## Ti(NH2)I4 adsorbed on the N/Ti-terminated TiN(100) surface
rev-vdW-DF2 results
remark: this method missed its lab check
formation energy taking Ti(s), HI(g), NH3(g) and H2(g) as the reference states: -8.59 eV

## F at an interstitial site in a-In2O3, fluoride site at q = -1, F–In bond lengths 2.29, 2.31 and 2.35 Å, EF at the CBM, referenced to ½F2
r2SCAN results
remark: a learned potential made the glass; not checked against measurements; one site in one model
E_form, charge state -1: -3.01 eV

## Rh(111) with adsorbed CCHCHCO
rev-vdW-DF2 results
remark: this method missed its lab check
ΔE_form with CH4, H2O and H2 gases as the energy reference: 4.18 eV

## substitutional nitrogen impurity (N_O) in an amorphous oxide of In and Zn in the atomic ratio 5:1, oxygen position formerly bound to zinc (1.93 Å) and indium (2.10, 2.14 Å), electron chemical potential at the CBM, atomic references ½N2 and ½O2
HISS results
remark: a learned potential made the glass; not checked against measurements, and a related check on crystals missed; a single hole may be bound too weakly; one site in one model
E_form, charge state 0: 4.58 eV

## Mo(111) with adsorbed CCCHCHCCO
rev-vdW-DF2 results
remark: this method missed its lab check
ΔE_form with CH4, H2O and H2 gases as the energy reference: 4.41 eV

## Ru(0001) with adsorbed CH2CH2CHC
rev-vdW-DF2 results
remark: this method missed its lab check
ΔE_form (ref. CH4(g) and H2(g)): 2.72 eV

## chlorine-on-oxygen substitutional defect in amorphous indium-gallium-zinc oxide (In:Ga:Zn molar ratio of 2:1:1), EF = EC, relative to ½Cl2 and ½O2, O site with neighbors Ga (1.86 Å), Ga (1.88 Å), Zn (2.10 Å) and In (2.14 Å) in the pristine host
DD-PBE0 results
remark: a learned potential made the glass; not checked against measurements; one site in one model
E_form, charge state +1: 3.10 eV
E_form, charge state -1: 5.07 eV

## Ni(111) with adsorbed CH3C
r2SCAN+rVV10//rev-vdW-DF2 results
remark: the same calculation in rev-vdW-DF2 missed its lab check
ΔE_form (ref. CH4(g) and H2(g)): 1.58 eV

## acac adsorbed on Al-terminated RuAl(100), acac: acetylacetonate
r2SCAN+rVV10//rev-vdW-DF2 results
remark: the same calculation in rev-vdW-DF2 missed its lab check
ΔE_form with CH4, H2O and H2 gases as the energy reference: 3.68 eV

## CH3CHCH adsorbed on Ru/Si-terminated CsCl-type RuSi(110)
r2SCAN+rVV10//rev-vdW-DF2 results
remark: the same calculation in rev-vdW-DF2 missed its lab check
ΔE_form (ref. CH4(g) and H2(g)): 2.57 eV

## Ir(111) with adsorbed CCHCH2CHCCCH2CO
rev-vdW-DF2 results
remark: this method missed its lab check
ΔE_form with CH4, H2O and H2 gases as the energy reference: 7.12 eV

## Cl on O's site in amorphous In-Zn oxide (In:Zn = 1:2), at an O site originally bonded to Zn at 2.02 Å, In at 2.09 Å, In at 2.13 Å, Zn at 2.22 Å, Fermi level at the conduction band minimum, against ½Cl2 and ½O2
HSE06 results
remark: a learned potential made the glass; not checked against measurements; one site in one model; may include the glass's own relaxation; the ion has left its site, so it's more like an interstitial near a neutral vacancy
E_form, charge state -1: 1.99 eV

## CH2NH2 adsorbed on Ni/Si-terminated NiSi(111)
rev-vdW-DF2 results
remark: this method missed its lab check
ΔE_form with CH4, NH3 and H2 gases as the energy reference: -0.06 eV

## AlH adsorbed on Al-terminated theta-CuAl2(001)
r2SCAN+rVV10//rev-vdW-DF2 results
remark: the same calculation in rev-vdW-DF2 missed its lab check
energy of formation from Al(s) and H2(g): 0.01 eV

## Ti(cyclo[CCHCHCHCH]) adsorbed on Si-terminated C49-TiSi2(021) (axes a < c < b)
r2SCAN+rVV10//rev-vdW-DF2 results
remark: the same calculation in rev-vdW-DF2 missed its lab check
ΔEf (vs. Ti(s), CH4(g), H2(g)): 4.12 eV

## Cl on O's site in amorphous In-Zn oxide (In:Zn = 2:1), at an O site originally bonded to Zn at 1.96 Å, Zn at 2.04 Å, In at 2.13 Å, In at 2.20 Å, Fermi level at the conduction band minimum, against ½Cl2 and ½O2
HSE06 results
remark: a learned potential made the glass; not checked against measurements; one site in one model
E_form, charge state +1: 1.50 eV